Computed values

We ran r2SCAN meta-GGA on Cu12ZrV4Se16 (I-43m, No. 217) and found that its volume is 21.8 Å³/atom.
We ran r2SCAN+rVV10 on Hf3BN5 (P21/c) and found that its density is 9.57 g/cm³, its energy above competing phases is 64 meV/atom and its cohesive energy is 7.36 eV/atom.